First-principles data

At the ωB97M-V//ωB97X-D3(BJ) level, gaseous SeH(iPr) (name: hydrido(isopropyl)selenium) (remark: not checked against measurements) shows an AIE of 8.60 eV.
According to CCSD(T)//ωB97X-D3(BJ), gaseous Se(NEtMe)(OH) (name: (ethylmethylamido)(hydroxo)selenium) (remark: not checked against measurements; the ion is at best metastable) has an AIE of 7.74 eV.
At the ωB97M-V//ωB97X-D3(BJ) level, gaseous Hf(NHMe)3 (name: tris(methylamido)hafnium) (remark: not checked against measurements) shows an AIE of 5.41 eV.
According to B2GP-PLYP-D3(BJ)//ωB97X-D3(BJ), gaseous AlMe(tBu) (name: (tert-butyl)(methyl)aluminium) has an AIE of 5.96 eV.
According to r²SCAN-D4//ωB97X-D3(BJ), gaseous CH2CN (name: cyanomethyl radical) has an AIE of 10.45 eV.
According to CCSD(T)//ωB97X-D3(BJ), gaseous CoH2 (name: cobalt dihydride) (remark: not checked against measurements) has an adiabatic ionization energy (AIE) including structural rearrangement of the cation of 7.47 eV, an E(neutral) − E(anion) with both at the neutral equilibrium geometry of 1.36 eV, an EA (adiabatic) of 1.37 eV and a vertical detachment energy (VDE) of the anion of 1.37 eV.
According to r²SCAN-D4//ωB97X-D3(BJ), gaseous WF5(OtBu) (name: (tert-butoxo)pentafluorotungsten) (remark: not checked against measurements; the ion is at best metastable) has an AIE of 10.09 eV.
At the PBE0-D3(BJ)//ωB97X-D3(BJ) level, gaseous Ga(NH2) (name: amidogallium) (remark: not checked against measurements) shows an AIE of 8.45 eV.